Calculated properties

OH-terminated amorphous SiO₂ (4.1 OH nm⁻²), reaction O-H* + RuO4 → O-RuO3(OH)* at a full inhibitor layer of acetic acid (bound by AcOH + OH* → C2H3O2* + H2O; 3.4 per nm²), in-plane cell area 1.45 nm², pressure of the gas 10 Pa by transition-state theory on optB88-vdW//r²SCAN+rVV10 (remark: not checked against measurements; one patch of a glass that a learned potential made; the product can fall back, so it assumes a further step that takes 1 s; the slab has a lower form; with estimated vibrations) => log10 of the site-normalised net rate (s⁻¹) at 150 °C, parallel reactions not considered -25.3, log10 of the site-normalised net rate (s⁻¹) at 250 °C, parallel reactions not considered -22.8, log10 of the site-normalised net rate (s⁻¹) at 350 °C, parallel reactions not considered -21.1
amorphous Si₃N₄ surface with 4.3 NH₂ nm⁻² and 4.3 NH nm⁻², reaction N-H* + HfCl4 → N-HfCl3* + HCl at a full inhibitor layer of butanal (bound by butanal → C4H8O*; 0.9 per nm²), in-plane cell area 1.16 nm², pressure of the gas 10 Pa by transition-state theory on HSE06-D3(BJ)//r²SCAN+rVV10 (remark: not checked against measurements; from a constrained structure, not a true saddle; its edge-sharing tetrahedra may be unusually reactive; one patch of a glass that a learned potential made; the slab has a lower form; with estimated vibrations) => log10 of the site-normalised net rate (s⁻¹) at 150 °C, parallel reactions not considered 3.2, log10 of the site-normalised net rate (s⁻¹) at 250 °C, parallel reactions not considered 4.1, log10 of the site-normalised net rate (s⁻¹) at 350 °C, parallel reactions not considered 4.1